Relaxed structures from a DFT study of Si on C's site near the interface of nitrided SiO2 on the polar faces of 4H-SiC

They can include metastable forms and reference structures, such as a clean host or a free molecule. Learned potentials proposed many of the starting structures, and made any amorphous part.

A periodic cell (C165H6N26O124Si245, charge +3, net moment 1 μB), relaxed in HSE06:
566
Lattice="10.6704 11.089 0 -11.524 11.089 0 -0.4669 -0.38 26.8402" pbc="T T T"
Si 5.06 7.89 0.275
C 7.574 11.79 0.548
Si -5.596 15.875 0.536
C 3.251 7.283 0.567
C -3.528 11.788 0.563
C -4.755 6.51 0.746
C 0.198 7.948 0.695
C 1.614 13.139 0.722
C -9.472 13.163 0.704
C 2.866 18.374 0.693
C -0.228 19.029 0.667
C -0.956 2.948 0.808
N 5.41 9.54 0.751
C -1.385 14.025 0.824
C 1.242 5.063 0.888
N -2.714 8.786 0.911
N 8.399 8.8 0.88
N -5.679 9.566 0.885
N 2.457 10.241 0.946
N -0.546 10.967 0.924
N 4.587 12.443 0.942
N -6.494 12.478 0.933
N -7.273 15.397 0.878
C 0.798 16.141 0.87
N -0.96 22.067 0.911
N -1.838 5.819 1.023
C 6.279 6.675 0.958
N -8.631 10.252 0.953
N -4.397 14.7 0.99
N 6.675 14.687 0.991
N 3.775 15.361 0.99
N -2.277 16.912 1.01
Si 7.125 10.013 1.227
Si -6.062 7.85 1.288
Si 1.996 8.55 1.304
Si -1.052 9.288 1.32
Si -3.986 10.008 1.273
Si 4.134 10.746 1.326
Si -1.791 12.22 1.327
Si 9.32 12.232 1.313
Si -7.731 13.691 1.341
Si -3.419 18.197 1.332
Si 1.58 19.638 1.327
Si -1.439 20.392 1.301
Si 0.778 3.332 1.432
Si -2.315 4.134 1.447
Si 2.995 5.51 1.402
Si -3.048 7.072 1.409
Si -6.941 10.757 1.369
Si -9.92 11.423 1.361
Si 1.147 11.416 1.365
Si -4.826 12.992 1.37
Si 6.266 12.989 1.363
Si 3.34 13.672 1.369
Si 0.35 14.415 1.434
Si 5.423 15.864 1.446
Si 2.531 16.602 1.434
Si -0.155 6.244 1.479
Si -2.733 15.219 1.454
Si -0.563 17.336 1.466
Si 5.939 6.663 2.739
C -6.098 7.775 3.202
C 2.017 8.461 3.215
C -0.966 9.231 3.225
C -3.96 10.037 3.197
C 7.14 10.05 3.162
C 4.183 10.691 3.227
C -9.929 11.478 3.25
C -1.827 12.218 3.229
C 9.266 12.226 3.215
C -7.789 13.719 3.239
C 1.573 19.587 3.225
C -1.39 20.326 3.21
C 0.734 3.319 3.297
C -2.265 4.086 3.309
C 2.838 5.523 3.288
C -0.124 6.284 3.329
C -3.118 7.057 3.283
C -6.941 10.745 3.252
C 1.167 11.455 3.257
C 6.29 12.939 3.251
C -4.797 12.971 3.25
C 3.304 13.67 3.263
C 0.337 14.414 3.3
C -2.671 15.171 3.318
C 5.436 15.916 3.309
C 2.469 16.646 3.299
C -0.526 17.367 3.317
C -3.511 18.117 3.27
C -5.635 16.033 3.455
Si 8.871 10.506 3.85
Si 0.306 1.598 3.894
Si 2.422 3.79 3.922
Si -0.555 4.553 3.934
Si -3.539 5.331 3.932
Si 1.567 6.761 3.93
Si -1.416 7.532 3.92
Si -4.397 8.302 3.869
Si -7.377 9.011 3.866
Si 0.7 9.748 3.892
Si -2.257 10.488 3.865
Si -5.239 11.24 3.89
Si 5.87 11.241 3.899
Si -8.215 11.972 3.888
Si 2.856 11.974 3.904
Si -0.119 12.692 3.899
Si -3.097 13.433 3.913
Si 7.988 13.444 3.901
Si -6.073 14.214 3.88
Si 5.013 14.183 3.91
Si 2.04 14.917 3.924
Si -0.946 15.642 3.94
Si 4.167 17.155 3.913
Si 1.188 17.876 3.914
Si -1.772 18.625 3.923
Si 0.319 20.833 3.878
Si 6.875 8.393 3.966
Si 3.524 9.168 3.978
Si -3.887 16.368 4.04
Si 4.409 5.846 4.14
C 8.84 10.478 5.75
C 0.304 1.605 5.779
C 2.448 3.836 5.802
C -0.547 4.566 5.807
C -3.536 5.326 5.807
C 1.585 6.783 5.811
C -1.41 7.536 5.798
C -4.399 8.287 5.772
C 6.712 8.284 5.81
C -7.38 9.01 5.769
C 3.709 9.006 5.786
C 0.734 9.729 5.776
C -2.255 10.481 5.762
C -5.24 11.236 5.783
C 5.86 11.223 5.787
C -8.223 11.975 5.778
C 2.876 11.957 5.786
C -0.114 12.692 5.783
C -3.099 13.444 5.796
C 7.991 13.438 5.787
C -6.08 14.201 5.776
C 5.014 14.182 5.792
C 2.032 14.921 5.8
C -0.959 15.656 5.811
C 4.16 17.155 5.795
C 1.171 17.882 5.798
C -1.823 18.628 5.793
C 0.31 20.83 5.769
C 4.544 6.065 5.918
C -3.931 16.419 5.874
Si 0.731 3.33 6.42
Si -2.264 4.086 6.415
Si -0.143 6.298 6.425
Si -3.122 7.051 6.427
Si -6.098 7.788 6.421
Si -0.985 9.254 6.423
Si -3.966 10.001 6.413
Si 7.147 10.019 6.443
Si -6.949 10.734 6.414
Si 4.16 10.755 6.441
Si -9.931 11.464 6.4
Si 1.161 11.458 6.411
Si -1.824 12.195 6.407
Si 9.27 12.203 6.402
Si -4.808 12.953 6.423
Si 6.29 12.958 6.428
Si -7.785 13.693 6.417
Si 3.313 13.696 6.42
Si 0.326 14.42 6.421
Si -2.658 15.161 6.45
Si 5.43 15.917 6.429
Si 2.461 16.654 6.421
Si -0.534 17.39 6.423
Si 1.592 19.605 6.426
Si -1.39 20.354 6.419
Si 2.831 5.548 6.491
Si 5.001 7.79 6.456
Si 1.983 8.497 6.454
Si -5.652 15.9 6.469
Si -3.508 18.139 6.468
C -1.403 1.103 8.272
C 0.738 3.337 8.292
C -2.267 4.089 8.28
C -5.246 4.823 8.309
C 2.867 5.557 8.335
C -0.133 6.308 8.291
C -3.115 7.047 8.312
C -6.102 7.781 8.306
C 4.998 7.786 8.322
C -9.086 8.514 8.317
C 2.01 8.509 8.329
C -0.973 9.26 8.306
C -3.966 9.998 8.299
C 7.135 9.999 8.315
C -6.953 10.731 8.304
C 4.146 10.726 8.315
C -9.932 11.456 8.274
C 1.165 11.452 8.279
C -1.826 12.193 8.277
C -4.812 12.957 8.305
C 6.285 12.952 8.307
C -7.783 13.697 8.288
C 3.313 13.691 8.289
C 0.318 14.424 8.292
C -2.682 15.175 8.302
C -5.668 15.91 8.334
C 2.457 16.653 8.292
C -0.553 17.4 8.289
C -3.531 18.14 8.334
C -1.398 20.353 8.303
Si -1.003 2.838 8.871
Si -3.963 3.597 8.942
Si 1.151 5.092 8.915
Si -1.832 5.806 8.94
Si -4.824 6.549 8.948
Si -2.684 8.774 8.943
Si -5.673 9.497 8.947
Si -11.631 10.987 8.939
Si -0.539 10.983 8.942
Si -3.532 11.719 8.938
Si 7.568 11.726 8.948
Si -6.521 12.455 8.943
Si 4.577 12.462 8.949
Si -9.483 13.168 8.89
Si 1.616 13.168 8.893
Si -1.419 13.921 8.882
Si 0.746 16.186 8.895
Si -7.804 7.281 8.959
Si 3.289 7.278 8.979
Si 0.287 8.019 8.964
Si 5.429 9.502 8.967
Si -8.661 10.237 8.956
Si 2.432 10.238 8.966
Si -4.381 14.677 8.956
Si -7.376 15.411 8.97
Si 3.722 15.419 8.953
Si -2.241 16.892 8.953
Si -5.242 17.638 8.965
Si -0.125 19.113 8.957
Si -3.098 19.869 8.959
C -1.011 2.836 10.714
C -9.474 13.158 10.744
C 1.624 13.156 10.746
C -1.432 13.923 10.72
C 0.743 16.199 10.749
C -3.956 3.599 10.829
C 1.161 5.109 10.762
C -1.825 5.802 10.833
C -4.821 6.546 10.836
C -2.68 8.782 10.829
C -5.68 9.485 10.841
C -11.629 10.994 10.837
C -0.531 10.993 10.838
C -3.531 11.724 10.828
C 7.566 11.726 10.834
C -6.528 12.457 10.83
C 4.57 12.457 10.833
C -4.379 14.687 10.837
C -2.246 16.891 10.841
C -5.245 17.637 10.845
C -3.104 19.873 10.839
C -7.815 7.271 10.858
C 3.283 7.272 10.869
C 0.281 8.018 10.86
C 5.418 9.487 10.852
C -8.671 10.231 10.86
C 2.427 10.231 10.864
C -7.374 15.418 10.863
C 3.723 15.419 10.853
C -0.144 19.109 10.858
Si 0.311 14.425 11.148
Si 0.733 3.332 11.15
Si -1.383 1.146 11.443
Si -2.23 4.066 11.444
Si -3.107 7.051 11.436
Si -1.811 12.233 11.442
Si -4.821 12.962 11.444
Si 6.276 12.966 11.446
Si -2.651 15.153 11.449
Si -3.528 18.14 11.445
Si -5.231 4.825 11.481
Si 2.844 5.54 11.499
Si -0.124 6.277 11.499
Si -6.11 7.753 11.494
Si 4.989 7.754 11.505
Si -9.109 8.497 11.488
Si 1.985 8.498 11.491
Si -0.979 9.283 11.479
Si -3.976 10.001 11.454
Si 7.124 10.005 11.464
Si -6.954 10.726 11.461
Si 4.143 10.73 11.467
Si -9.93 11.485 11.506
Si 1.165 11.487 11.508
Si -7.817 13.689 11.466
Si 3.281 13.693 11.465
Si -5.655 15.911 11.488
Si 2.421 16.632 11.493
Si -0.541 17.367 11.497
Si -1.399 20.374 11.484
C 0.733 3.328 12.87
C 0.31 14.421 12.868
C -1.368 1.174 13.335
C -3.098 7.063 13.294
C -3.986 10.011 13.334
C 7.11 10.013 13.342
C -6.959 10.711 13.345
C 4.138 10.716 13.348
C -1.795 12.262 13.335
C -4.839 12.975 13.306
C 6.258 12.977 13.309
C -3.524 18.151 13.301
C -2.193 4.053 13.356
C -5.192 4.834 13.389
C 2.823 5.504 13.425
C -0.13 6.255 13.442
C -6.129 7.723 13.409
C 4.969 7.723 13.416
C -9.129 8.484 13.367
C 1.967 8.489 13.366
C -0.985 9.317 13.38
C -7.836 13.703 13.366
C 3.262 13.705 13.366
C -2.618 15.141 13.36
C -5.617 15.922 13.393
C 2.397 16.593 13.423
C -0.554 17.343 13.441
C -1.411 20.405 13.386
C -9.932 11.506 13.485
C 1.166 11.509 13.485
Si 0.36 1.841 13.894
Si -2.69 2.361 13.927
Si 2.211 3.736 13.884
Si -0.373 4.384 13.9
Si -3.435 5.337 13.919
Si -7.414 8.982 13.927
Si 3.683 8.987 13.925
Si -2.296 10.558 13.946
Si 8.803 10.558 13.949
Si -5.267 11.25 13.939
Si 5.828 11.256 13.947
Si -0.067 12.933 13.891
Si -3.117 13.448 13.927
Si 1.786 14.828 13.884
Si -0.797 15.473 13.9
Si -3.859 16.423 13.925
Si -1.422 7.59 13.956
Si -4.398 8.267 13.965
Si 6.701 8.267 13.973
Si -8.189 11.977 13.995
Si 2.907 11.982 14.001
Si -6.102 14.217 13.987
Si 4.994 14.221 13.991
Si -1.845 18.674 13.959
Si -6.547 5.963 14.052
Si 4.55 5.961 14.055
Si 1.565 6.739 14.076
Si -10.376 9.743 14.068
Si 0.716 9.748 14.064
Si 1.14 17.822 14.083
C 0.737 3.301 15.182
C 0.311 14.39 15.18
H -4.386 8.264 15.444
O -3.152 5.47 15.529
H 6.712 8.264 15.452
O -7.614 8.935 15.547
O 3.481 8.95 15.542
O -3.573 16.551 15.535
O -2.71 2.194 15.563
O -2.549 10.743 15.578
O 8.544 10.746 15.578
O -7.886 12.056 15.613
O 3.21 12.063 15.62
O -3.136 13.281 15.562
O 4.54 5.669 15.688
N -1.603 7.797 15.665
N -5.222 11.5 15.677
N 5.869 11.509 15.685
N -6.15 14.191 15.743
N 4.941 14.198 15.749
O 4.114 16.762 15.687
N -2.023 18.872 15.668
N 1.63 6.809 15.847
N 0.732 9.437 15.805
N 0.312 20.512 15.809
N 1.2 17.881 15.859
Si -3.605 11.848 16.191
Si 7.49 11.85 16.191
H 0.722 3.273 16.269
Si -8.967 8.431 16.287
Si 2.127 8.45 16.28
Si -6.469 12.549 16.272
Si 4.622 12.56 16.288
H 0.296 14.36 16.268
Si -2.122 6.339 16.423
Si -2.54 17.416 16.431
O -0.749 5.46 16.666
Si -0.625 8.795 16.691
Si -6.518 15.579 16.725
Si 4.579 15.589 16.732
O -1.171 16.537 16.688
Si -1.042 19.866 16.693
Si 0.598 6.268 17.144
Si 0.176 17.344 17.174
O -4.984 5.191 17.701
O -2.886 6.78 17.746
O 0.024 7.692 17.704
O -5.416 16.27 17.703
O -0.402 18.77 17.718
O -8.516 8.416 17.815
O 2.593 8.449 17.803
O -1.303 9.718 17.832
O -3.624 11.968 17.77
O 7.476 11.959 17.77
O -7.609 15.006 17.82
O 3.496 15.022 17.841
O -3.309 17.859 17.751
O -1.734 20.792 17.819
O -6.633 12.584 17.882
O 4.46 12.605 17.901
Si -4.242 6.371 18.51
Si -4.657 17.433 18.519
O 1.135 5.674 18.576
O 0.704 16.737 18.607
O -5.156 7.696 18.677
O 5.96 7.67 18.724
Si -7.537 13.653 18.719
O 0.254 0.673 18.848
Si 3.565 13.677 18.753
O -0.156 11.771 18.871
O -9.018 13.068 18.952
O 2.079 13.096 18.984
Si -1.09 10.49 19.229
Si 10.005 10.473 19.215
Si -8.65 8.847 19.348
Si 2.466 8.879 19.335
O -5.086 10.348 19.319
O 6.01 10.337 19.321
Si -3.916 11.473 19.269
Si 7.186 11.459 19.267
O -9.062 10.409 19.357
O 2.075 10.443 19.366
Si -9.816 11.827 19.561
Si 1.296 11.844 19.587
Si -5.585 8.849 19.73
Si 5.525 8.841 19.751
O -2.537 10.841 19.779
O 8.554 10.8 19.768
O -3.696 5.846 19.931
O -4.101 16.873 19.923
Si 0.63 6.437 19.952
O 1.399 7.88 20.046
O -7.173 8.786 19.985
O 3.934 8.773 19.994
Si 0.235 17.455 20.023
O -1.001 6.25 20.07
O 6.987 12.794 20.148
O -1.404 17.283 20.139
O 0.987 18.912 20.085
O -4.132 12.808 20.156
O -6.873 13.836 20.171
O 4.202 13.86 20.22
O -0.391 9.829 20.578
O -0.814 20.911 20.565
Si -2.318 5.526 20.709
Si -2.745 16.586 20.748
O -2.2 3.898 20.789
O -2.642 14.964 20.904
O -4.903 8.462 21.136
O 6.213 8.488 21.173
O 1.019 11.94 21.198
O -10.094 11.955 21.168
Si -3.181 2.717 21.314
O 1.131 5.741 21.331
Si -3.644 13.774 21.366
O 0.734 16.739 21.398
Si -6.427 13.617 21.693
Si 4.693 13.684 21.74
Si -10.886 10.685 21.821
Si 0.208 10.679 21.84
O -5.036 14.424 21.942
O 6.113 14.447 21.901
O -2.519 6.074 22.212
O -3.474 10.387 22.173
O 7.576 10.52 22.15
O -6.091 12.099 22.158
O 4.985 12.144 22.191
O -3.02 17.199 22.218
O -2.412 1.898 22.491
Si -4.485 9.181 22.498
Si 6.652 9.263 22.497
O -2.91 12.903 22.523
O -7.665 14.06 22.629
O 3.543 14.202 22.74
O -0.566 0.066 22.769
O -9.841 9.921 22.802
O 1.246 9.889 22.825
O -0.989 11.154 22.793
Si 1.228 5.763 22.916
Si -2.553 11.399 23.009
Si 8.56 11.479 22.987
Si 0.817 16.851 22.998
O 1.593 4.246 23.309
O -5.752 9.783 23.296
O 5.368 9.791 23.329
O 2.418 6.81 23.399
O -3.753 8.113 23.416
O 7.482 8.259 23.425
Si -3.38 6.561 23.464
Si -3.821 17.767 23.46
O 1.847 17.997 23.471
Si -6.233 11.291 23.552
Si 4.869 11.31 23.564
O 1.376 15.449 23.552
O -5.31 17.091 23.578
O -4.719 5.675 23.667
O -0.591 17.18 23.734
Si 2.963 3.582 23.792
O -0.054 6.215 23.778
O 3.318 11.234 23.931
O -7.789 11.284 23.91
Si 2.738 14.74 24.018
Si -9.065 10.345 24.16
Si 2.038 10.313 24.169
O 3.841 4.847 24.31
O -2.898 11.082 24.581
O 8.206 11.155 24.557
Si 5.182 5.577 24.691
O -6.545 7.288 24.674
Si -5.825 5.842 24.819
O -2.479 6.48 24.788
Si 2.832 7.396 24.812
Si -8.136 7.507 24.789
O -5.379 11.946 24.791
O 5.711 11.965 24.808
O 3.748 15.749 24.779
O -2.997 17.514 24.817
O -8.557 9.039 24.938
O 2.595 8.961 24.905
O 2.212 13.595 25.044
O -8.96 13.664 24.987
Si -0.982 6.068 25.101
O -10.013 11.217 25.135
Si -1.461 17.106 25.09
O -0.085 2.135 25.221
O 1.111 11.17 25.173
O -0.477 13.214 25.237
O 4.518 7.113 25.333
O -2.839 2.406 25.377
O -3.246 13.433 25.375
O -1.06 4.482 25.475
Si -3.917 11.933 25.514
Si 7.183 11.986 25.504
O -1.551 15.535 25.497
Si 1.402 1.649 25.662
Si 1.008 12.714 25.678
Si -1.363 2.93 25.827
Si -1.784 13.972 25.837
O -5.695 15.741 25.803
O 2.214 6.617 26.087
O -0.382 7.187 26.148
O 2.09 17.793 26.14
O -0.8 18.22 26.118
O -5.004 5.86 26.209
H 0.791 4.679 26.639
H 0.372 15.767 26.621
